hybrid DFT (HSE06) run on O vacancy near the interface of SiO2 on polar 4H-SiC surfaces, 2.5 Å inside the a-SiO2 layer, measured from interface 2 with the C-face (000-1) of 4H-SiC, site bonded to 2 Si atoms (remark: one site in one model; shallow levels aren't counted) finished: stable charge state at the VBM of 4H-SiC = 2 e, equilibrium charge state at E_F = E_C in 4H-SiC = 0.00 e